{"formula": "the aqueous cleavage of the Si-Ge bond of SiH2(GeH3)-GeH3 (a cluster model of SiGe) by OH⁻", "case": "1 further explicit water, etchant at 1 mol/L, associative path", "xc": "ωB97M-V/SMD//B3LYP-D4", "remark": "this method missed its lab check; with so few waters the separated reactants lie too high, so the etchant seems too reactive", "ΔE_elec of the reactant complex vs. separated reactants [kJ/mol]": -13.9, "electronic energy of TS1 (Si–O bond formation) relative to the isolated reactants [kJ/mol]": -9.3, "electronic energy ΔE of the first intermediate (an adduct) with the separated reactants as zero [kJ/mol]": -49.4, "electronic energy ΔE of the second TS (rupture of the Si–Ge bond) measured from the separated reactants [kJ/mol]": -35.7, "E_elec rel. to isolated reactants (2nd intermediate, bond broken, new group on centre) [kJ/mol]": -64.3, "relative electronic energy of TS3 (H transfer, separated reactants set to zero) [kJ/mol]": -33.0}
{"formula": "the aqueous cleavage of the Sn-O bond of SnF3-OSn(OH)3 (a cluster model of SnO2) by H2O2 (keeping its O-O bond)", "case": "3 further explicit waters, etchant at 1 mol/L, a path on which the metal first binds the new group", "xc": "ωB97M-V/SMD//B3LYP-D4", "remark": "this method missed its lab check; includes the metal's uptake of water; the metal may hold too few waters; forms with a further bridge, which can be much lower, were left out", "ΔE_elec of the reactant complex vs. separated reactants [kJ/mol]": -223.2, "electronic energy of TS1 (Sn–O bond formation) relative to the isolated reactants [kJ/mol]": -193.9, "relative electronic energy of IM1 with the bond uncleaved and a new non-water group on the metal center (separated reactants as zero) [kJ/mol]": -209.7, "electronic energy change from the isolated reactants to transition state 2 (2 transfers of hydrogen) [kJ/mol]": -173.2, "ΔEel of INT2 vs. separated reactants (scissile bond intact, new non-aqua ligand on the metal) [kJ/mol]": -240.8, "third-step (Sn–O bond scission) transition-state electronic energy relative to the reactants at infinite separation [kJ/mol]": -172.5}
{"formula": "aqueous cleavage of the Ge-Ge bond of GeH2-Ge on an edge of a ten-atom cage cut from germanium and capped with H, as on a (100) face (a cluster model of germanium) by F⁻", "case": "3 more waters included explicitly, 1 mol dm⁻³ etchant, proceeds directly with no adduct", "xc": "ωB97M-V/SMD//B3LYP-D4", "remark": "this method missed its lab check", "ΔE_elec of the reactant complex vs. separated reactants [kJ/mol]": -33.4, "electronic energy of the first intermediate relative to the separated reactants (with the bond broken and a new group on the center) [kJ/mol]": 65.9, "E_elec rel. to isolated reactants (2nd intermediate, bond broken, new group on centre) [kJ/mol]": 65.6, "electronic energy of TS3 (Ge–F bond cleavage and H transfer) relative to separated reactants [kJ/mol]": 98.3, "ΔE_elec of the product complex vs. separated reactants [kJ/mol]": 28.8}
{"formula": "Ge-Ge bond scission of the Ge model cluster Ge(GeH3)2(OH)-GeH3 by HF in the presence of H3O⁺ in water", "case": "associative route in 1 M pre-associated etchant with 3 extra explicit solvent waters", "xc": "ωB97M-V/SMD//B3LYP-D4", "remark": "this method missed its lab check", "ΔE_elec of the reactant complex vs. separated reactants [kJ/mol]": -60.5, "electronic energy ΔE of the first intermediate (an adduct) with the separated reactants as zero [kJ/mol]": -62.9, "ΔE‡_elec (separated reactants → TS2, Ge–Ge bond rupture) [kJ/mol]": 73.5, "E_elec rel. to isolated reactants (2nd intermediate, bond broken, new group on centre) [kJ/mol]": 76.2, "electronic energy of TS3 (2 H transfers) relative to the separated reactants [kJ/mol]": 84.7, "ΔE_elec of the product complex vs. separated reactants [kJ/mol]": -62.4}